Calculated properties

Al5PSb4 (R3m) / optB86b-vdW / hole mass (harmonic mean over directions): 0.201 m_e
gallium tantalum niobium oxide Ga2TaNbO8 (Cm) / r2SCAN+D3(BJ) (remark: doubtful) / hole mass (harmonic mean over directions): 2.560 m_e
mercury nitride HgN2 (C2/m) / r²SCAN / hole mass (harmonic mean over directions): 0.471 m_e
MgHg3SeTe3 (R3m) / HLE17 (remark: doubtful: the gap is so narrow that the bands may be inverted) / hole mass (harmonic mean over directions): 0.076 m_e
lead zinc selenide PbZn4Se5 (Imm2) / LDA / hole mass (harmonic mean over directions): 0.994 m_e
scandium lithium selenide ScLiSe2 (R3m) / optB88-vdW / hole mass (harmonic mean over directions): 0.388 m_e / elastic constant C11: 91.75 GPa / elastic constant C12: 28.11 GPa / elastic constant C13: 17.49 GPa / elastic constant C33: 93.87 GPa
GdInO3 (R-3c) / PBEsol+SOC (remark: doubtful) / hole mass (harmonic mean over directions): 1.356 m_e
magnesium zinc selenide MgZnSe2 (R3m) / optPBE-vdW / hole mass (harmonic mean over directions): 0.321 m_e / shear modulus (Hill average): 20.10 GPa / Young's modulus (Hill average): 53.13 GPa / elastic constant C11: 81.76 GPa / elastic constant C12: 35.62 GPa
Na2ScPS4 (P2/m) / r2SCAN+D3(BJ)-ATM / hole mass (harmonic mean over directions): 0.398 m_e
niobium rhodium germanide NbRhGe (F-43m) / GGA-PBEsol / hole mass (harmonic mean over directions): 0.403 m_e / shear modulus (Hill average): 74.76 GPa / Young's modulus (Hill average): 198.5 GPa / elastic constant C11: 265.1 GPa / elastic constant C12: 155.2 GPa
BaSrLuBiO6 (F-43m) / GGA-PBEsol (remark: doubtful) / hole mass (harmonic mean over directions): 0.877 m_e
intermetallic RbMgBi (P4/nmm) / LDA / hole mass (harmonic mean over directions): 0.385 m_e / shear modulus (Hill average): 13.29 GPa / Young's modulus (Hill average): 33.50 GPa / elastic constant C11: 51.70 GPa / elastic constant C12: 8.26 GPa
I8Br3Cl (P1) / rVV10 (remark: doubtful) / hole mass (harmonic mean over directions): 0.751 m_e
K4ZnSb2 (R-3m) / GGA-PBEsol (remark: doubtful) / hole mass (harmonic mean over directions): 1.629 m_e
NaZnAsO4 (I-4) / r²SCAN (remark: doubtful) / hole mass (harmonic mean over directions): 3.023 m_e
cesium thallium vanadium selenide Cs2TlVSe4 (I-42m) / r²SCAN (remark: doubtful) / hole mass (harmonic mean over directions): 1.322 m_e
HgIn2Se2Te2 (C2) / r2SCAN+rVV10 / hole mass (harmonic mean over directions): 0.188 m_e
BeInAlSe2S2 (C2) / r2SCAN+rVV10 / hole mass (harmonic mean over directions): 0.576 m_e / energy of mixing from BeInAlSe4 and BeInAlS4 in the I-4 structure: 4.667 meV/atom
lanthanum scandium aluminum oxide La2ScAlO6 (P-6m2) / GGA-PBEsol / hole mass (harmonic mean over directions): 1.470 m_e
beryllium zinc sulfide BeZn2S3 (P3m1) / PBEsol+D3 / hole mass (harmonic mean over directions): 0.424 m_e
InAl4Sb3As2 (R3m) / r2SCAN+SOC / hole mass (harmonic mean over directions): 0.181 m_e
Al6PAs5 (C222) / r²SCAN / hole mass (harmonic mean over directions): 0.282 m_e
lead hafnium zirconium oxide Pb2HfZrO6 (R3) / GGA-PBEsol / hole mass (harmonic mean over directions): 0.884 m_e / shear modulus (Hill average): 24.01 GPa / Young's modulus (Hill average): 60.09 GPa / highest zone-centre vibration of the computed cell: 641.0 cm⁻¹ / energy of mixing from PbHfO3 and PbZrO3 in the R-3 structure: 0.309 meV/atom / Poisson's ratio (Hill average): 0.252
strontium iridium hydride Sr2IrH5 (I4mm) / PBEsol+D3(BJ) / hole mass (harmonic mean over directions): 1.157 m_e / shear modulus (Hill average): 31.63 GPa / Young's modulus (Hill average): 78.54 GPa / elastic constant C11: 84.84 GPa / elastic constant C12: 35.90 GPa